formula & space group & case & theory & remark & substitution energy [eV] \\
\hline
SnPt2Se6 & P-3m1, No. 164 & Cl_Se center (site 1 of 3), 1 in 24 & PBE & doubtful: it includes the strain energy of another functional's geometry & 0.5 \\